Calculated properties

| Formula | System | Theory | Remark | Fraction of the bulk out-of-plane polarization retained at the center of the film [%] |
|---|---|---|---|---|
| Mo/o-Hf0.5Zr0.5O2/Mo stack in short circuit ((001)-oriented Pca2_1 film, (110)-oriented metal) | 8 cation planes thick, ordered alloy, bcc Mo strained to fit the film, abrupt single-domain model, polarization counted from cubic fluorite, with Hf in place of all the outermost cations at its top interface, polarized toward the top interface | r2SCAN+rVV10 | not checked against measurements | 99 |